Computed values

Formula	Space group	Functional	E$_{form}$ [eV per atom]
Bi1 Mg8	I4/mmm, tetragonal	r2SCAN+D3(BJ)	0.0